compound	space group	functional	result
K2BeSnSe4	I-4	r2SCAN+rVV10	principal EFG component V<sub>zz</sub> at the Se site 30.8 ×10²¹ V/m²; η<sub>Q</sub>(Se) 0.27
Sr2MgRh4Ga3	P-4m2	r²SCAN	width of the hyperbolic region 0.00 eV; average imaginary part of the interband relative permittivity (800–2500 nm) 41
InIr<sub>2</sub>Mg<sub>4</sub>Ge	P-6m2, no. 187	r²SCAN	Ir 5d orbital occupancy per atom 8.5; iridium 5d band centre (filled states only, Fermi level at zero) -2.51 eV; In 5s orbital occupancy per atom 1.4; indium 5s band centre (filled states only, Fermi level at zero) -6.18 eV; In 5p orbital occupancy per atom 2.8; indium 5p band centre (filled states only, Fermi level at zero) -3.10 eV
Cu<sub>2</sub>CsF<sub>4</sub>	I4<sub>1</sub>/a, no. 88	r²SCAN	net spin moment 0.14 μB per atom
Lu<sub>3</sub>FrF<sub>10</sub>	P3m1, no. 156	r²SCAN	in-plane electron effective mass m*<sub>ab</sub> 0.51 m0; effective mass of electrons along the crystallographic c axis 0.50 m0
InCuNd	P-62m, no. 189	r²SCAN	ε″ (interband, 0.5 eV) 50; ε″ (interband, 0.75 eV) 34; ε″ (interband, 1 eV) 33; ε″ (interband, 1.25 eV) 31; ε″ (interband, 1.5 eV) 25; ε″ (interband, 2 eV) 20
SnCo<sub>2</sub>RbCl<sub>8</sub>	R-3, no. 148	r2SCAN+U+rVV10	in-plane electron effective mass m*<sub>ab</sub> 1.5 m0; effective mass of electrons along the crystallographic c axis 6.0 m0
BiBa<sub>7</sub>Se<sub>5</sub>	Cmcm, no. 63	r2SCAN+rVV10	bulk/shear modulus ratio 1.83; longitudinal wave velocity 3.36 km s⁻¹; shear wave velocity 1.89 km s⁻¹; Debye velocity 2.10 km s⁻¹; θ<sub>D</sub> 185 K; glass limit of κ<sub>lat</sub> 0.35 W/m-K
Sn<sub>2</sub>TaTi<sub>3</sub>	Cmmm, no. 65	r²SCAN	400–700 nm absorption cross section per volume of a sphere in water in the small-particle limit 14 μm²/μm³; 700–1350 nm absorption cross section per volume of a sphere in water in the small-particle limit 4.3 μm²/μm³
GaNi<sub>9</sub>Si<sub>2</sub>	P4/mmm, no. 123	r²SCAN	average Ni Bader charge -0.15 e; average Ga Bader charge 0.46 e; average Si Bader charge 0.46 e
ScCs<sub>9</sub>O<sub>4</sub>	I4/mcm, no. 140	r2SCAN+rVV10	principal EFG component V<sub>zz</sub> at the Sc site -1.21 ×10²¹ V/m²; η<sub>Q</sub>(Sc) 0.00; Sc NQCC (absolute value) 6.44 MHz; highest-frequency Sc NQR line 1.38 MHz; principal EFG component V<sub>zz</sub> at the O site -2.57 ×10²¹ V/m²; η<sub>Q</sub>(O) 0.31
Y<sub>6</sub>Cs<sub>2</sub>N<sub>2</sub>Te<sub>7</sub>	C2/m, no. 12	r2SCAN+rVV10	energy above hull (E<sub>hull</sub>) 0.0 meV per atom; cohesion energy 4.99 eV/atom; density ρ 5.18 g/cm3; ΔE<sub>f</sub> with SOC -1.766 eV/atom
MgCr2Te4	Fd-3m	r2SCAN+rVV10	elastic stiffness C11 74.2 GPa; elastic stiffness C12 45.0 GPa; elastic stiffness C44 28.9 GPa
Pd<sub>5</sub>Si	C2/m, no. 12	r²SCAN	ε″ (interband, 0.5 eV) 47; ε″ (interband, 0.75 eV) 43; ε″ (interband, 1 eV) 35; ε″ (interband, 1.25 eV) 29; ε″ (interband, 1.5 eV) 24; ε″ (interband, 2 eV) 16
Cs3Al2P3	P21/m	r2SCAN+rVV10	Cs 5p orbital occupancy per atom 5.9; normalized first moment of the occupied Cs 5p projected density of states about the VBM -9.29 eV; Al 3p orbital occupancy per atom 1.8; P 3p orbital occupancy per atom 4.3; normalized first moment of the occupied P 3p projected density of states about the VBM -1.65 eV
ordered Cs<sub>1.5</sub>Na<sub>0.5</sub>Se	Ibam, no. 72	r2SCAN + SOC	VB spin splitting 0.00 meV; spin-splitting coefficient α<sub>VB</sub> 0.00 eV Å; spin splitting of the conduction band 0.00 meV; coefficient α of the linear-in-k spin splitting in the conduction band 0.00 eV Å